Calculated properties

r2SCAN gives interstitial O at the asymmetric 33.6° grain boundary (-2 -13 5)/(-3 -3 2) (Σ33) in bcc Mo (site ranked 3 of 90 from the most stable by a learned potential, 0.72 solute atoms per nm²) (remark: not checked against measurements) a segregation energy from its most stable site in bulk Mo (negative if bound) of -2.23 eV.